When a neutral copper-site vacancy in Ba₃Pt₇Cu₂ in R3̄m (36-atom supercell) is calculated with PBEsol, the mean density of states in a window of roughly ±0.4 eV centred on EF is 0.446 states/eV per atom. We ran PET-MAD-S 1.6 (machine-learned potential) on the (110) surface of TaNb2Mo3 in Amm2 (7.8 Å film) and found that its E_surf is 2.95 J m-2. When Zn substituting for Ge in L12 Ni3Ge in Pm-3m (1 in 8) is calculated with r2SCAN, the unit-cell edge length a is 3.532 Å, the ⟨d⟩ from the doped site to its 12 NNs is 2.506 Å and the volumetric strain based on volume per atom is -0.067 %. We ran GAM on neutral interstitial arsenic in TlMnAsI₆ in P312 (27-atom supercell) and found that its theoretical maximum bandgap in the neighbourhood of the Fermi energy is 0.765 eV and its theoretical energy of the lowest unoccupied state relative to the highest occupied state is 0.464 eV. When a (100)-oriented surface of La₂PdO₂ in I4/mmm (thickness t = 5.9 Å) is calculated with vdW-DF2, the WF is 3.22 eV. We ran PBEsol on a (112̄0)-oriented surface of NaBeP in P6₃/mmc (thickness t = 5.5 Å) and found that its E_vac − E_CBM is 3.20 eV. When a (001)-oriented surface of TlZnCl₃ in C2/m (thickness t = 9.7 Å) is calculated with HSE12, the theoretical Eg^dir is 5.654 eV. We ran r2SCAN on a substitutional indium impurity at the cadmium site in ordered Cd₀.₂Zn₀.₈Te in Cm (site fraction 1/5) and found that its unit-cell edge length a is 14.59 Å, its unit-cell parameter b is 4.377 Å, its c is 10.79 Å, its ⟨d⟩ from the doped site to its 4 NNs is 2.927 Å and its volumetric strain based on volume per atom is 0.780 %. When NaLi₂AgIn₂Ga₂S₈ in C2 is calculated with PBEsol+D3(BJ), the hole effective mass mh* harmonically averaged over directions is 0.711 m0. When a (010)-oriented surface of Pt₃Pd₂Ga in C2/m (thickness t = 4.2 Å) is calculated with PBEsol, the WF is 5.05 eV. When a neutral germanium-site vacancy (site 2 of 2) in LaGe₂NbO₈ in I4̄ (60-atom supercell) is calculated with HSE06, the theoretical energy of the lowest unoccupied state relative to the highest occupied state is 2.231 eV, the total magnetization of the cell is 4 μB and the largest atomic spin magnetic moment is 0.541 μB. We ran r2SCAN on a neutral scandium antisite on the tellurium site in Sc₂Te in I4/mmm (scandium-rich, 30 atoms/cell) and found that its formation enthalpy is 1.67 eV. We ran r2SCAN on a (010)-oriented surface of Sc₃InGaN₅ in Imm2 (thickness t = 4.5 Å) and found that its VBM depth below vacuum is 4.16 eV. We ran LDA on HfRuNiZn in Pmmm and found that its mean density of states in a window of roughly ±0.4 eV centred on EF is 0.269 states/eV per atom. We ran SevenNet-l3i5+D3(BJ) (machine-learned potential) on a substitutional bismuth impurity at the tellurium site (site 1 of 3) in Ga₈Te₃Se₄S in P1 (site fraction 1/6) and found that its substitution energy E_sub is 1.27 eV. We ran r2SCAN+D3(BJ) on a neutral sulfur-site vacancy (site 3 of 6) in MoVS₃Se in P3m1 (36-atom cell, μi = μi(pure element)) and found that its formation enthalpy is 2.02 eV.